Simulation summary

We ran HSE06 hybrid DFT on BaSrIn2Al2 [P4mm] and found that its mean density of states in a window of roughly ±0.4 eV centred on EF is 0.241 states/eV per atom. We ran r2SCAN+rVV10 on MgCd2Ir9 [Imm2] and found that its mean density of states in a window of roughly ±0.4 eV centred on EF is 0.621 states/eV per atom. When IrWO4 [I41md] is calculated with DFT (PBEsol), the mean density of states in a window of roughly ±0.4 eV centred on EF is 0.341 states/eV per atom, the electron spin polarization in an energy window around EF is 31.19 %, the G_VRH is 80.51 GPa, the isotropic Young's modulus in the Voigt–Reuss–Hill (VRH) scheme is 220.1 GPa, the largest normal-mode wavenumber at the simulation cell's Brillouin-zone center is 736.5 cm⁻¹ and the max. atomic spin moment ms is 0.509 μB. We ran r2SCAN meta-GGA on Ta2Fe2MoNi [C2/m] and found that its mean density of states in a window of roughly ±0.4 eV centred on EF is 0.971 states/eV per atom, its electron spin polarization in an energy window around EF is 8.91 %, its largest normal-mode wavenumber at the simulation cell's Brillouin-zone center is 355.4 cm⁻¹, its max. atomic spin moment ms is 1.659 μB and its Ta2Fe3Ni–Ta2Mo3Ni mixing energy (R-3m endmembers as reference) is 56.95 meV atom⁻¹. We ran DFT (PBEsol) on VNbO4 [Cmm2] and found that its mean density of states in a window of roughly ±0.4 eV centred on EF is 0.525 states/eV per atom, its electron spin polarization in an energy window around EF is 74.47 % and its max. atomic spin moment ms is 1.264 μB. We ran HSE06 hybrid DFT on Ca2CoNi2 [C2/m] (remark: not the ground state) and found that its mean density of states in a window of roughly ±0.4 eV centred on EF is 0.391 states/eV per atom and its max. atomic spin moment ms is 2.038 μB. We ran AM05 on Zn2Si [Fm-3m] (remark: doubtful) and found that its mean density of states in a window of roughly ±0.4 eV centred on EF is 0.264 states/eV per atom. We ran HSE12s on ScZrRuCu [Imm2] and found that its mean density of states in a window of roughly ±0.4 eV centred on EF is 0.493 states/eV per atom. We ran mBEEF on La3Y2LuSb3As3 [Cm] and found that its mean density of states in a window of roughly ±0.4 eV centred on EF is 0.114 states/eV per atom. When Ta2MoCN2 [Ama2] is calculated with HISS+SOC, the mean density of states in a window of roughly ±0.4 eV centred on EF is 0.130 states/eV per atom. When Hg2OTe [Cm] is calculated with DFT-LDA, the mean density of states in a window of roughly ±0.4 eV centred on EF is 0.135 states/eV per atom. We ran DFT (PBEsol) on Y4Zr3ScP4 [C2/m] and found that its mean density of states in a window of roughly ±0.4 eV centred on EF is 0.875 states/eV per atom, its G_VRH is 62.58 GPa, its isotropic Young's modulus in the Voigt–Reuss–Hill (VRH) scheme is 156.3 GPa, its largest normal-mode wavenumber at the simulation cell's Brillouin-zone center is 295.8 cm⁻¹, its YScP–YZrP mixing energy (I4/mmm endmembers as reference) is 6.873 meV atom⁻¹ and its Hill-averaged Poisson ratio is 0.249.